First-principles data

PBEsol gives PdPtAuZn (space group I4/mmm) an electronic density of states near the Fermi level (within about 0.2 eV) of 0.367 states/eV per atom, a shear modulus (VRH average) of 47.85 GPa, a modulus of elasticity (Hill average) of 132.7 GPa, an elastic stiffness coefficient c11 of 257.9 GPa, an elastic stiffness coefficient c12 of 138.0 GPa and an elastic stiffness coefficient c13 of 188.6 GPa.
OFR2 predicts that Mo2W5 (space group R-3m) has an electronic density of states near the Fermi level (within about 0.2 eV) of 0.492 states/eV per atom.